Computed values

Within HSE06, interstitial B in monoclinic HfO2 (P21/c) (charge +2, spin 1/2, about C1 symmetry, nucleus: Hf with 7 O at 2.01 to 2.32 Å, 4.5 Å from the atom with the most spin) (remark: this charge is never the stable one; the isotropic part lacks core polarization) is found to have a hafnium-177 hyperfine interaction tensor eigenvalue closest to zero of 23.8 MHz, a hafnium-177 hyperfine interaction tensor eigenvalue with the middle absolute value of 23.9 MHz and a ¹⁷⁷Hf principal hyperfine coupling constant (largest in magnitude) of 27.1 MHz.